* In3Al4P4As3 (space group R3m), at 3 GPa: AK13 calculated smallest direct gap 1.930 eV
* Br4 Fr3 K1 (space group Cmmm, no. 65), [010] axis strained by +3%, remaining dimensions unchanged: hybrid DFT (HSE06) calculated smallest direct gap 4.905 eV, energy relative to the unstrained cell 2.809 meV/atom, uniaxial stress, positive in tension 0.604 GPa
* ordered Mg0.25Cd0.75Se0.75Te0.25 (space group P3m1, no. 156), lattice fixed to that of MgZn3Se3Te: HLE16 calculated smallest direct gap 1.754 eV
* C16H6N4O4 (space group P21): HSE06+D3(BJ) calculated smallest direct gap 2.158 eV
* S1 Sc2 Se2 (space group Immm, no. 71): hybrid DFT (HSE06) calculated smallest direct gap 1.903 eV
* C8H24Al2N2 (space group P21/c, no. 14): HSE06+D3 calculated smallest direct gap 6.769 eV
* ordered Ba0.5Ca0.5Sc2O4 (space group F-43m, no. 216): B3LYP calculated smallest direct gap 5.843 eV
* Cu1 F1 Sr1 Te1 (space group P4/nmm, no. 129): hybrid DFT (HSE06) calculated smallest direct gap 2.615 eV